DFT-r2SCAN gives wurtzite AlN with Mg on 16.7% of the cation sites and Hf on 16.7% of the cation sites ((0001) film at -1% biaxial strain, one quasi-random Al32Mg8Hf8N48 cell, single domain) (remark: not checked against measurements) an elastic stiffness coefficient c11 (Voigt notation) of 323 GPa, an elastic stiffness coefficient c12 (Voigt notation) of 145 GPa, an elastic stiffness coefficient c13 (Voigt notation) of 120 GPa, an elastic stiffness coefficient c33 (Voigt notation) of 260 GPa and an elastic stiffness coefficient c44 (Voigt notation) of 94 GPa.

DFT-PBEsol predicts that polar orthorhombic (Pca21) ZrO2 with Sm on 12.5% of the cation sites and compensating vacancies on 3.12% of the O sites (stress-free, one quasi-random Zr28Sm4O62 cell, single domain, axis 1 the long one and 3 along the polarization as counted from fluorite) (remark: not checked against measurements; a more distorted form of the stress-free polar phase is lower) has an elastic stiffness coefficient c11 (Voigt notation) of 315 GPa, an elastic stiffness coefficient c22 (Voigt notation) of 345 GPa, an elastic stiffness coefficient c33 (Voigt notation) of 361 GPa, an elastic stiffness coefficient c23 (Voigt notation) of 134 GPa, an elastic stiffness coefficient c13 (Voigt notation) of 120 GPa and an elastic stiffness coefficient c12 (Voigt notation) of 136 GPa.

DFT-r2SCAN predicts that orthorhombic Pca2_1 ZrO2 with La and Al on 6.25% and 6.25% of the cation sites and compensating V_O on 3.12% of the O sites (σ = 0, Zr28La2Al2O62 SQS (one configuration), monodomain, direction 1 = longest axis, direction 3 = +P defined from the fluorite structure) (remark: not checked against measurements; the polar phase is strongly distorted) has an elastic stiffness coefficient c11 (Voigt notation) of 274 GPa, an elastic stiffness coefficient c22 (Voigt notation) of 327 GPa, an elastic stiffness coefficient c33 (Voigt notation) of 362 GPa, an elastic stiffness coefficient c23 (Voigt notation) of 121 GPa, an elastic stiffness coefficient c13 (Voigt notation) of 100 GPa and an elastic stiffness coefficient c12 (Voigt notation) of 110 GPa.

DFT-PBEsol predicts that wurtzite AlN co-doped with Li (8.33% of cation sites) and Ta (8.33% of cation sites) (unstressed single-domain crystal, disorder represented by a single Al40Li4Ta4N48 quasirandom cell) (remark: not checked against measurements) has an elastic stiffness coefficient c11 (Voigt notation) of 316 GPa, an elastic stiffness coefficient c12 (Voigt notation) of 133 GPa, an elastic stiffness coefficient c13 (Voigt notation) of 109 GPa, an elastic stiffness coefficient c33 (Voigt notation) of 215 GPa and an elastic stiffness coefficient c44 (Voigt notation) of 97 GPa.

r2SCAN+rVV10 gives polar orthorhombic (Pca21) Hf0.5Zr0.5O2 with La on 6.25% of the cation sites and F on 3.12% of the anion sites (stress-free, one quasi-random Hf15Zr15La2O62F2 cell, single domain, axis 1 the long one and 3 along the polarization as counted from fluorite) (remark: not checked against measurements) an elastic stiffness coefficient c11 (Voigt notation) of 350 GPa, an elastic stiffness coefficient c22 (Voigt notation) of 381 GPa, an elastic stiffness coefficient c33 (Voigt notation) of 372 GPa, an elastic stiffness coefficient c23 (Voigt notation) of 132 GPa, an elastic stiffness coefficient c13 (Voigt notation) of 110 GPa and an elastic stiffness coefficient c12 (Voigt notation) of 144 GPa.

r2SCAN+rVV10 predicts that wurtzite AlN with Zr on 6.25% of the cation sites and compensating vacancies on 2.08% of the cation sites ((0001) film at -3% biaxial strain, one quasi-random Al44Zr3N48 cell, single domain) (remark: not checked against measurements) has an elastic stiffness coefficient c11 (Voigt notation) of 413 GPa, an elastic stiffness coefficient c12 (Voigt notation) of 181 GPa, an elastic stiffness coefficient c13 (Voigt notation) of 124 GPa, an elastic stiffness coefficient c33 (Voigt notation) of 364 GPa and an elastic stiffness coefficient c44 (Voigt notation) of 97 GPa.

DFT (LDA) predicts that polar orthorhombic (Pca21) Hf0.5Zr0.5O2 with Pb on 6.25% of the cation sites and compensating vacancies on 3.12% of the O sites (σ = 0, Hf15Zr15Pb2O62 SQS (one configuration), monodomain, direction 1 = longest axis, direction 3 = +P defined from the fluorite structure) (remark: not checked against measurements) has an elastic stiffness coefficient c11 (Voigt notation) of 369 GPa, an elastic stiffness coefficient c22 (Voigt notation) of 342 GPa, an elastic stiffness coefficient c33 (Voigt notation) of 337 GPa, an elastic stiffness coefficient c23 (Voigt notation) of 114 GPa, an elastic stiffness coefficient c13 (Voigt notation) of 112 GPa and an elastic stiffness coefficient c12 (Voigt notation) of 140 GPa.

r2SCAN+rVV10 gives Zn-substituted wurtzite Al0.75Sc0.25N, 18.8% on cation sites, with 6.25% of N sites vacant to compensate (unstressed single-domain crystal, disorder represented by a single Al27Sc12Zn9N45 quasirandom cell) (remark: not checked against measurements) an elastic stiffness coefficient c11 (Voigt notation) of 259 GPa, an elastic stiffness coefficient c12 (Voigt notation) of 129 GPa, an elastic stiffness coefficient c13 (Voigt notation) of 111 GPa, an elastic stiffness coefficient c33 (Voigt notation) of 184 GPa and an elastic stiffness coefficient c44 (Voigt notation) of 80 GPa.

DFT-r2SCAN predicts that polar orthorhombic (Pca21) ZrO2 ((111) film at +2% biaxial strain, single domain, axis 1 the long one and 3 along the polarization as counted from fluorite) (remark: not checked against measurements) has an elastic stiffness coefficient c11 (Voigt notation) of 266 GPa, an elastic stiffness coefficient c22 (Voigt notation) of 367 GPa, an elastic stiffness coefficient c33 (Voigt notation) of 369 GPa, an elastic stiffness coefficient c23 (Voigt notation) of 112 GPa, an elastic stiffness coefficient c13 (Voigt notation) of 67 GPa and an elastic stiffness coefficient c12 (Voigt notation) of 91 GPa.

DFT (LDA) predicts that polar orthorhombic (Pca21) Hf0.5Zr0.5O2 with Al on 12.5% of the cation sites, Si on 6.25% of the cation sites and compensating vacancies on 3.12% of the O sites (stress-free, one quasi-random Hf13Zr13Al4Si2O62 cell, single domain, axis 1 the long one and 3 along the polarization as counted from fluorite) (remark: not checked against measurements) has an elastic stiffness coefficient c11 (Voigt notation) of 303 GPa, an elastic stiffness coefficient c22 (Voigt notation) of 357 GPa, an elastic stiffness coefficient c33 (Voigt notation) of 374 GPa, an elastic stiffness coefficient c23 (Voigt notation) of 133 GPa, an elastic stiffness coefficient c13 (Voigt notation) of 117 GPa and an elastic stiffness coefficient c12 (Voigt notation) of 139 GPa.

DFT-HSE06 predicts that HfO2:Si (polar orthorhombic, Pca2_1) with Si on 3.12% of cation sites and 3.12% of O sites vacant, the vacancies uncompensated (σ = 0, Hf31SiO62 SQS (one configuration), monodomain, direction 1 = longest axis, direction 3 = +P defined from the fluorite structure) (remark: not checked against measurements) has an elastic stiffness coefficient c11 (Voigt notation) of 352 GPa, an elastic stiffness coefficient c22 (Voigt notation) of 394 GPa, an elastic stiffness coefficient c33 (Voigt notation) of 386 GPa, an elastic stiffness coefficient c23 (Voigt notation) of 129 GPa, an elastic stiffness coefficient c13 (Voigt notation) of 99 GPa and an elastic stiffness coefficient c12 (Voigt notation) of 132 GPa.

r2SCAN+rVV10 predicts that wurtzite GaN with B on 8.33% of the cation sites ((0001) film at -2% biaxial strain, one quasi-random Ga44B4N48 cell, single domain) (remark: not checked against measurements) has an elastic stiffness coefficient c11 (Voigt notation) of 424 GPa, an elastic stiffness coefficient c12 (Voigt notation) of 173 GPa, an elastic stiffness coefficient c13 (Voigt notation) of 111 GPa, an elastic stiffness coefficient c33 (Voigt notation) of 451 GPa and an elastic stiffness coefficient c44 (Voigt notation) of 101 GPa.